DFT results

We ran derived from displacements and Berry phases for the dielectric response (r²SCAN+U) on monoclinic NiMnIn2O6 (P21/c, #14) and found that its average polar-mode frequency ⟨ω⟩ is 124 1/cm.